Task: estimate the r2SCAN+SOC result for a neutral Au-on-Si antisite (Au$_{Si}$) in YAu$_{2}$Al$_{4}$Si [P4/nmm] (relative to the pure elements, supercell of 32 atoms) (remark: doubtful: it includes the strain energy of another functional's geometry).
Answer: E$_{f}$ -0.50 eV

Q: What does MACE-MPA-0 (machine-learned potential) give for a neutral Cu-site vacancy (V$_{Cu}$) (site 2 of 2) in Cu$_{6}$Zn$_{6}$In [C2/m] (relative to the pure elements, supercell of 26 atoms)?
A: The E$_{f}$ is 0.76 eV.

Q: What does DFT (PBEsol) give for a neutral La vacancy in LaPdGeP [P4/nmm] (32-atom cell, from the pure elements)?
A: The E$_{f}$ is 5.27 eV.

Q: What does DFT-LDA give for a neutral In-site vacancy (V$_{In}$) (next to 3 Ca, 6 In and 3 Pd) in CaPdIn$_{4}$ [P2$_{1}$/m] (relative to the pure elements, supercell of 24 atoms) (remark: doubtful: it includes the strain energy of another functional's geometry)?
A: The E$_{f}$ is 1.89 eV.

Task: estimate the N12 result for a neutral Na-on-Sn antisite in Na2CdSnO4 [P2/m] (32-atom cell, from the pure elements) (remark: doubtful: it includes the strain energy of another functional's geometry).
Answer: E$_{f}$ 5.25 eV

Q: What does HSE06+D3(BJ) give for a neutral Se-on-Te antisite (Se$_{Te}$) (site 3 of 6) in Bi$_{4}$Sb$_{2}$Se$_{3}$Te$_{6}$ [P3m1] (relative to the pure elements, supercell of 60 atoms) (remark: doubtful: it includes the strain energy of another functional's geometry)?
A: The E$_{f}$ is 0.02 eV.

Task: estimate the WC result for a neutral P-site vacancy (V$_{P}$) (next to 4 In) in In$_{3}$GaP$_{3}$As [P3m1] (relative to the pure elements, supercell of 32 atoms) (remark: doubtful: it includes the strain energy of another functional's geometry).
Answer: E$_{f}$ 2.18 eV

Q: What does DFT (PBEsol) give for a neutral S-site vacancy (V$_{S}$) (site 5 of 5) in W$_{2}$Sn$_{2}$S$_{7}$Se [Cm] (relative to the pure elements, supercell of 36 atoms)?
A: The E$_{f}$ is 1.43 eV.

Task: estimate the r2SCAN meta-GGA result for a neutral native Al interstitial (Al$_{i}$) in ordered AlAs$_{0.5}$Sb$_{0.5}$ [Pm] (relative to the pure elements, supercell of 24 atoms).
Answer: E$_{f}$ 2.94 eV

Q: What does BEEF-vdW give for a neutral native N interstitial (N$_{i}$) in Sc$_{4}$InGaN$_{2}$ [P-6m2] (relative to the pure elements, supercell of 32 atoms) (remark: doubtful: it includes the strain energy of another functional's geometry)?
A: The E$_{f}$ is -0.36 eV.

Task: estimate the HSE06 hybrid DFT result for a neutral Ir interstitial in Y4Ir7Ge6 [Im-3m] (34-atom cell, from the pure elements) (remark: doubtful: it includes the strain energy of another functional's geometry).
Answer: E$_{f}$ 3.74 eV

Task: estimate the PET-OMat-S (machine-learned potential) result for a neutral N-site vacancy (V$_{N}$) (site 1 of 3) in Zr$_{7}$C$_{2}$N$_{5}$ [P-1] (relative to the pure elements, supercell of 28 atoms).
Answer: E$_{f}$ 3.23 eV

Q: What does SG4 give for a neutral As-site vacancy (V$_{As}$) (site 1 of 3) in Ga$_{4}$Al$_{4}$PAs$_{7}$ [R3] (relative to the pure elements, supercell of 32 atoms) (remark: doubtful: it includes the strain energy of another functional's geometry)?
A: The E$_{f}$ is 2.32 eV.

Q: What does PET-OMAD-S (machine-learned potential) give for a neutral Sn vacancy in Ba5Ag2Sn [Fmmm] (32-atom cell, from the pure elements)?
A: The E$_{f}$ is 2.11 eV.

Task: estimate the r2SCAN+SOC result for a neutral In-site vacancy (V$_{In}$) in LaPd$_{3}$In$_{2}$ [P6$_{3}$/mmc] (relative to the pure elements, supercell of 36 atoms).
Answer: E$_{f}$ 1.98 eV

Task: estimate the PET-OMat-S (machine-learned potential) result for a neutral Al-on-La antisite (next to 4 Ag, 1 Al and 9 La) in La4AgAl [P4/mmm] (24-atom cell, from the pure elements).
Answer: E$_{f}$ 0.04 eV